Simulation summary

## ZrPbF6, (110)-oriented film, about 9 Å thick
DFT-HSE06 results
ionisation energy: 9.56 eV

## AlIn4P3Sb2 in I-4m2, no. 119, (100)-oriented surface, 4.3 Å film
r2SCAN+D3(BJ)-ATM results
ionisation energy: 4.90 eV

## ZnMoO4, B substituting for Zn in a sheet, 1 in 6
DFT-HSE06 results
remark: doubtful
ionisation energy: 6.01 eV

## Zn3HgSTe3 in Amm2, no. 38, (010)-oriented surface, 12.7 Å film
HISS results
ionisation energy: 5.94 eV

## high-pressure orthorhombic FeP4, (010)-oriented surface, 10.1 Å film
DFT-HSE06 results
ionisation energy: 4.89 eV

## Ga3In2As3Sb2 in Imm2, no. 44, (100)-oriented surface, 8.5 Å film
DFT (LDA) results
ionisation energy: 4.82 eV

## ZnLiKO2 in C2/m, no. 12, (100)-oriented surface, 9.3 Å film
OFR2 results
ionisation energy: 2.86 eV

## RaPo in Fm-3m, (110) surface, 12.9 Å film
DFT-PBEsol results
ionisation energy: 3.71 eV

## fluorite CaF2, (311)-oriented surface, 11.5 Å film
r2SCAN+rVV10 results
ionisation energy: 7.60 eV
expt.: CaF2 (Fm-3m): ionisation energy 11.96 eV (printed as work function, Fermi energy plus half the gap)

## MoWSe2Te2, neutral V(Te) defect in a sheet, 36-atom cell
DFT (LDA) results
remark: doubtful
ionisation energy: 5.30 eV

## Sc4YN5 in C2/m, no. 12, (100)-oriented surface, 18.6 Å film
rVV10 results
ionisation energy: 4.08 eV

## NbTa2O6 in P42/mnm, no. 136, (101)-oriented surface, 8.6 Å film
DFT (LDA) results
ionisation energy: 5.21 eV

## Bi3InSb2Te9, neutral Te vacancy (site 7 of 9) in a sheet, 30-atom cell
DFT-HSE06 results
ionisation energy: 5.01 eV

## HgTlCl3 in Pnma, no. 62, (010)-oriented surface, 8.6 Å film
DFT-HSE06 results
ionisation energy: 7.27 eV

## ordered HgSe0.5Te0.5 in I-42d, no. 122, (110)-oriented surface, 9.0 Å film
rSCAN results
ionisation energy: 5.39 eV

## AlSb in P42/mnm, (101) surface, 11.3 Å film
DFT (LDA) results
ionisation energy: 5.13 eV
expt.: AlSb (F-43m): ionisation energy 5.2 eV

## Al3Ga2As2Sb3 in R3m, no. 160, (11-20)-oriented surface, 4.2 Å film
DFT-HSE06 results
ionisation energy: 5.62 eV

## TlLu2F7 in Cmmm, no. 65, (100)-oriented surface, 3.4 Å film
DFT-PBEsol results
ionisation energy: 8.42 eV

## PtHf4S10 in C2/m, no. 12, isolated sheet, 1 layer
rVV10 results
ionisation energy: 6.41 eV

## antifluorite Mg2Ge, (110)-oriented surface, 11.2 Å film
DFT-HSE06 results
ionisation energy: 4.13 eV

## rock salt SrS, (110)-oriented surface, 8.4 Å film
MS2 results
ionisation energy: 4.31 eV

## ZrOTe in P4/nmm, no. 129, isolated sheet, 1 layer
r2SCAN+D3(BJ) results
ionisation energy: 5.47 eV

## RbIF, (101)-oriented film, about 8 Å thick (on the ordered crystal's own axes), with Cs for the outermost Rb
optB88-vdW results
ionisation energy: 3.92 eV

## Al3In2P2As3 in C2, no. 5, (100)-oriented surface, 18.2 Å film
TM results
ionisation energy: 4.69 eV